Calculated properties

Calculations on a pair made of substitutional molybdenum on the indium site and an oxygen self-interstitial (Mo_In–O_i) in bixbyite In2O3 (charge 0, spin 1/2, on the In site with 6 O at a mean 2.19 Å, about C1 symmetry, nucleus: In with 6 O at 2.12 to 2.22 Å, 3.66 Å from the atom with the most spin) with r²SCAN on HSE06 geometries yield a ¹¹⁵In nuclear quadrupole coupling constant of 216 MHz and a net spin within the atom's Voronoi cell of 0.004 electrons.